Task: estimate the transition-state theory on r2SCAN+rVV10 result for the reaction Hf(NMe2)4 → Hf(NMe2)3* + NMe2* (Hf(NMe2)4 = tetrakis(dimethylamido)hafnium) at a full inhibitor layer of butylamine (bound by BuNH2 → C4H10N* + ½ H2; 6.1 per nm²) on bare tungsten(110) (1.48 nm² supercell, gas pressure 10 Pa) (remark: not checked against measurements; a surface atom is drawn up, over an unknown barrier; from a constrained structure, not a true saddle; the final products' energy is unknown; with estimated vibrations).
Answer: common logarithm of the net per-site reaction rate in s⁻¹ at 150 °C, competition from other reactions ignored -113.9, common logarithm of the net per-site reaction rate in s⁻¹ at 250 °C, competition from other reactions ignored -93.5 and common logarithm of the net per-site reaction rate in s⁻¹ at 350 °C, competition from other reactions ignored -79.6

Task: estimate the r2SCAN+rVV10//rev-vdW-DF2 result for the reaction SiF3CH3* → SiF2CH3* + F* on Si-terminated tetragonal MoSi2(112) (remark: not checked against measurements).
Answer: ΔEr (each adsorbed species calculated separately) -0.81 eV

Q: What does DFT (PBEsol) give for La3Sn7 (Cmmm) (r2SCAN structure, axes a < c < b)?
A: The (ρ₀λ)_a, constant mean free path is 19.4 ×10⁻¹⁶ Ω m², the resistivity–mean free path product for transport along b, constant-λ approximation is 31.6 ×10⁻¹⁶ Ω m², the ρ₀λ product along c (constant mean free path approximation) is 23.6 ×10⁻¹⁶ Ω m² and the ρλ product (constant mean free path, from the direction-averaged conductivity) is 23.9 ×10⁻¹⁶ Ω m².

Task: estimate the CCSD(T)//PBE0-D3(BJ) result for the gas-phase reaction SiMe2(OMe)2 + H2O → SiMe(OH)(OMe)2 + CH4.
Answer: molar enthalpy of reaction, Δ_rH_m, at 298 K -114.2 kJ mol⁻¹

Task: estimate the DFT (r2SCAN) result for an O atom (bonded to 3 Ga; 3.30 Å from the defect) at an O vacancy (charge 0; the missing O was bonded to 3 Ga; nearest metals Ga at 1.4 Å, Ga at 1.6 Å, Ga at 2.1 Å, Ga at 3.0 Å and Ga at 3.4 Å) in glassy Ga2O3 (remark: such values missed their lab check; a learned potential made the glass).
Answer: ¹⁷O QCC (C_Q) 6.22 MHz and asymmetry ηQ of the quadrupole coupling tensor 0.35

Q: What does unimolecular rate theory on r2SCAN-D4//PBE0-D3(BJ) give for gaseous N2H4 (10 Pa in 100 Pa of N2) (remark: the same calculation in ωB97M-V missed its lab check on main-group rates; faster routes may be missing)?
A: The decadic logarithm of the maximum total rate coefficient for single-step unimolecular decomposition in s⁻¹ at 100 °C is -20.5, the decadic logarithm of the maximum total rate coefficient for single-step unimolecular decomposition in s⁻¹ at 200 °C is -13.5, the decadic logarithm of the maximum total rate coefficient for single-step unimolecular decomposition in s⁻¹ at 300 °C is -9.0, the decadic logarithm of the maximum total rate coefficient for single-step unimolecular decomposition in s⁻¹ at 400 °C is -5.9 and the temperature at which the upper bound on the total single-step unimolecular decomposition rate constant reaches 0.01 s⁻¹ is 595 °C.

Task: estimate the ωB97M-V//ωB97X-D3(BJ) result for gaseous SeMe(vinyl) (name: methyl(vinyl)selenium).
Answer: ΔE for cation relaxation from the neutral equilibrium structure -0.11 eV

Task: estimate the harmonic transition-state theory on optB88-vdW//rev-vdW-DF2 result for the reaction cyclo[C(CF3)CHC(CF3)OSiHO]* → SiHOC(CF3)(CHC(CF3)(O))* on Rh(111) (remark: the same calculation in rev-vdW-DF2 missed its lab check on barriers).
Answer: log10 of the forward rate constant in s⁻¹ at 200 °C 7.0, log10 of the forward rate constant in s⁻¹ at 300 °C 8.1, log10 of the forward rate constant in s⁻¹ at 400 °C 8.8 and log10 kr (s⁻¹) for the reverse reaction at 300 °C 11.7

Task: estimate the r2SCAN on r2SCAN+rVV10 geometries result for an N atom (bonded to 2 C and Hf, and to Al of the surface) of intact adsorbed HfCp(NMe2)3 on clean NiAl(110) (adsorbed at an areal density of 1.08/nm²) (remark: the hole is probably overscreened in this small cell).
Answer: Q_Bader of N (final state, incl. core-hole charge) -1.28 e and number of electrons gained by the adsorbate on core-hole formation from Bader analysis, which overestimates the charge transfer 0.37

Q: What does scalar-relativistic r2SCAN give for an isolated pair of neutral Na and Rh atoms (lowest electronic state found, positive if the Rh end is positive)?
A: The μ(R = 1.8 Å) is -3.63 D, the μ(R = 2 Å) is -3.80 D, the μ(R = 2.2 Å) is -4.04 D and the μ(R = 2.4 Å) is -4.41 D.

Task: estimate the LAK ΔSCF on r2SCAN geometries result for a Ti atom (bonded to 3 N at 2.05 to 2.08 Å and 1 O at 2.24 Å; in the electrode's outer plane that the polarization points away from) in a stack of orthorhombic Hf0.5Zr0.5O2 sandwiched between two TiN(111) electrodes (remark: atoms' shifts narrowly missed their lab check; one small model of the interface; the stack's own moments are left out).
Answer: binding energy of the titanium 2p3/2 core level from the Fermi energy, calibrated using one experimental line 454.43 eV and Ti 2p chemical shift from the mean binding energy in the electrode interior -0.56 eV

Q: What does optB88-vdW//r2SCAN+rVV10 give for the reaction [C6H6N]* + Ru(PhEt)(Et-chd) → [C6H6N]Ru(PhEt)* + Et-chd (Ru(PhEt)(Et-chd) = (1-ethyl-1,4-cyclohexadiene)(ethylbenzene)ruthenium) at a full inhibitor layer of aniline (bound by aniline → C6H6N* + ½ H2; 1.9 per nm²) on bare ruthenium(0001) (1.57 nm² of surface per supercell) (remark: not checked against measurements; from a constrained structure, not a true saddle; the true top may be higher)?
A: The ETS − E(separated reactants) is 0.32 eV and the Ea from the adsorbed state is 1.57 eV.

Task: estimate the RPBE on rescaled rev-vdW-DF2 geometries result for one silver atom incorporated on the tungsten sublattice of tetragonal WSi2 at 1.2 Å below the silicon-terminated (112) face (Ag displaced from the lattice site after relaxation) (remark: the same calculation in rev-vdW-DF2 missed its lab check on pure metals).
Answer: E_sub (Ag replacing W, solid Ag and W as references) 2.22 eV and segregation energy relative to the equivalent site 5.1 Å below the surface (negative if this site is favored) -1.02 eV

Task: estimate the RPBE//r2SCAN+rVV10 result for the etch step CCl4(g) → CCl3 (near the surface, with no covalent bond to it) + Cl (on 3 Mo) (CCl4 breaking its C-Cl bond) on monolayer MoS2, with one top S in 16 missing (periodic surface cell, 1.40 nm² in area) (remark: not checked against measurements).
Answer: E_ads before reaction (negative = bound) 0.27 eV

Q: What does r2SCAN+rVV10 give for polar orthorhombic Hf0.5Zr0.5O2 (space group 29) with cation-site Lu at 6.25% and compensating O vacancies on 1.56% of the O sublattice (film orientation (111), biaxial strain 0%, alloy model: one Hf15Zr15Lu2O63 SQS, domain state: single, tensor axes: 1 = long axis, 3 = P direction from the fluorite reference) (remark: not checked against measurements)?
A: The clamped-film piezoelectric coefficient d33,f along the film normal is -1.73 pm/V.

Task: estimate the ωB97X-D3(BJ) result for gaseous InCl(OMe)⁺ (singlet, cation of: chloro(methoxo)indium).
Answer: indium–chlorine distance 2.197 Å, indium–oxygen distance 1.881 Å and θ_Cl-In-O 173 deg

Q: What does binary-encounter-Bethe (BEB) theory on Hartree-Fock orbitals with an ωB97M-V threshold give for gaseous V(SH) (name: (sulfanyl)vanadium) (remark: not checked against measurements; Hartree-Fock's electronic state may differ from DFT's)?
A: The total electron-impact ionization cross section at 8 eV is 0.241 Å², the total electron-impact ionization cross section at 10 eV is 0.795 Å², the total electron-impact ionization cross section at 12 eV is 1.78 Å², the total electron-impact ionization cross section at 15 eV is 3.24 Å², the total electron-impact ionization cross section at 20 eV is 5.20 Å² and the total electron-impact ionization cross section at 30 eV is 7.26 Å².

Task: estimate the r2SCAN + Boltzmann transport result for fcc Ag(111) with one adsorbed Ag atom per cell (periodic surface cell of 117 Å²) (remark: this method missed its lab check).
Answer: surface diffuseness 1 − p (0 = fully specular) 0.278, surface-scattering contribution to the resistivity–thickness product per surface, thick-film limit 4.27 μΩ cm nm, σd (diffuse scattering, per defect) 20.6 Å² and increase in ρt over the clean surface, normalized to 1 defect per nm² 3.16 μΩ cm nm

Task: estimate the optB88-vdW//rev-vdW-DF2 result for the (110) surface of ScSi (Cmcm) (outer planes as cut: Si/Si/Sc/Sc at depths of 0.0/0.6/1.6/2.7 Å, axes: 4.0 × 9.9 × 3.7 Å) (remark: not checked against measurements).
Answer: surface formation energy (at mid-range chemical potentials) 1.9 J m⁻²

Q: What does r2SCAN+rVV10 give for yttrium-substituted ZrO2 in the polar oIII phase (Pca2_1, 12.5 cat.% dopant aggregated on neighboring cation sites, compensated by V_O on 3.12% of the O sublattice) (unstressed Zr28Y4O62 supercell, single-domain, long axis labelled 1, positive 3 along the polarization relative to the fluorite parent phase) (remark: not checked against measurements; the polar phase is strongly distorted)?
A: The d33 is 0.5 pm/V, the d31 is 0.3 pm/V, the d32 is -2.7 pm/V, the d15 is 2.9 pm/V, the d24 is 12.5 pm/V and the d33,f piezo coefficient of a clamped thin film (c-axis direction) is -0.42 pm/V.

Task: estimate the DFT (PBEsol) result for Nb (Im-3m) (in tension along [100], other stresses relaxed) (remark: past the first instability in r2SCAN).
Answer: true stress at 7.5% elongation 11.6 GPa, true stress at 10% elongation 14.7 GPa, true stress at 12.5% elongation 16.9 GPa, true stress at 15% elongation 18.4 GPa, true stress at 17.5% elongation 19.2 GPa and true stress at 18.8% elongation 18.9 GPa

Task: estimate the ωB97M-V//ωB97X-D3(BJ) result for the gas-phase dissociation TiF4(NMe3)⁺ (in loosely held pieces) → TiF3(NMe3)⁺ + F (remark: not checked against measurements).
Answer: D(0 K) 3.53 eV

Task: estimate the transition-state theory on r2SCAN+rVV10 result for HfCl4 adsorbed on amorphous Si3N4 with 4.3 NH2 and 4.3 NH per nm² (1.16 nm² cell, gas at 10 Pa) (remark: not checked against measurements; one patch of a glass that a learned potential made; the slab has a lower form).
Answer: log10 of the equilibrium fractional coverage of the molecular (non-dissociated) precursor state at 250 °C, ignoring its reactions 0.0

Q: What does RPBE give for the (31-42) twin boundary of hexagonal close-packed Zr (remark: the same calculation in r2SCAN missed its lab check; may depend on the cell's size; the boundary is a wide layer)?
A: The GB energy is 0.617 J m⁻².

Task: estimate the PBEsol on HSE06 geometries result for Sc_{Si} in Si (charge 0, spin 1/2, about Cs symmetry, nucleus: Sc with 4 Si at 2.61 to 2.67 Å, part of the defect, 2.67 Å from the atom with the most spin) (remark: sensitive to the k-mesh).
Answer: atomic spin population (Voronoi partitioning) 0.142 electrons

Q: What does transition-state theory on ωB97M-V//PBE0-D3(BJ) give for the gas-phase reaction RuCp(allyl)(CO) + NH3 → RuCp(NH2)(CO) + propene (remark: not checked against measurements; the barrier from the reactants' complex may be much higher)?
A: The log10 of the rate per molecule in s⁻¹ at a co-reactant partial pressure of 100 Pa and 200 °C is -9.8, the log10 of the rate per molecule in s⁻¹ at a co-reactant partial pressure of 100 Pa and 300 °C is -7.6 and the log10 of the rate per molecule in s⁻¹ at a co-reactant partial pressure of 100 Pa and 400 °C is -6.1.

Task: estimate the B2GP-PLYP-D3(BJ)//ωB97X-D3(BJ) result for gaseous MoCl3Br2 (name: dibromotrichloromolybdenum) (remark: not checked against measurements; a ground state's spin is unsure).
Answer: IP_ad 8.65 eV

Task: estimate the HSE06 + Boltzmann transport with a constant mean free path result for BaMgGe (P4/nmm) (r²SCAN geometry) (remark: not checked against measurements; its Fermi surface is small, so slight doping could change this greatly).
Answer: [ρ(B) − ρ(0)]/ρ(0) (orbital, B ⊥ J, mean of three axes, Bλ = 100 T nm) 3.3 %, [ρ(B) − ρ(0)]/ρ(0) (orbital, B ⊥ J, mean of three axes, Bλ = 1000 T nm) 100 %, longitudinal orbital MR ratio [ρ(B) − ρ(0)]/ρ(0) at Bℓ = 100 T nm, three-axis mean 0.80 % and longitudinal orbital MR ratio [ρ(B) − ρ(0)]/ρ(0) at Bℓ = 1000 T nm, three-axis mean 5.4 %

Q: What does harmonic transition-state theory on r2SCAN+rVV10//rev-vdW-DF2 give for the reaction SiO* → O* + Si* on Ru/Si-terminated CsCl-type RuSi(110) (remark: the same calculation in rev-vdW-DF2 missed its lab check on barriers; a pose that displaces a surface atom is lower)?
A: The log10 of the forward rate constant in s⁻¹ at 200 °C is 2.6, the log10 of the forward rate constant in s⁻¹ at 300 °C is 4.2 and the log10 of the forward rate constant in s⁻¹ at 400 °C is 5.4.

Task: estimate the scalar-relativistic PBE0 result for the zirconium–lutetium neutral-atom pair in isolation (head-on impact, CM-frame energies, lowest electronic state obtained) (remark: not checked against measurements).
Answer: distance of closest approach at 1 eV 1.970 Å, distance of closest approach at 3 eV 1.854 Å, distance of closest approach at 10 eV 1.658 Å, distance of closest approach at 30 eV 1.432 Å, distance of closest approach at 100 eV 1.164 Å and distance of closest approach at 300 eV 0.930 Å

Task: estimate the LC-ωPBE-D3(BJ)/SMD//B3LYP-D4 with no outer waters result for the aqueous conversion of [Bi(C2H3N3)(OH)(H2O)4]²⁺ (pentagonal pyramidal, singlet, ligand bound by 1 ring N, protonated at ring N) to [Bi(C2H3N3)(OH)(H2O)5]²⁺ (pentagonal bipyramidal, singlet, ligand bound by 1 ring N, protonated at ring N) (balanced by liquid water; ligand, in any protonation state: 1,2,4-triazole) (remark: not checked against measurements).
Answer: standard ΔG at 25 °C 22.5 kJ mol⁻¹

Task: estimate the a collision-limit estimate on ωB97M(2)//PBE0-D3(BJ) result for the gas-phase reaction TiCl3(OSiH3) → TiCl3 + OSiH3 (remark: not checked against measurements).
Answer: upper limit of log10 k∞ (k∞ in s⁻¹) at 200 °C -32.5, upper limit of log10 k∞ (k∞ in s⁻¹) at 300 °C -23.5 and upper limit of log10 k∞ (k∞ in s⁻¹) at 400 °C -17.2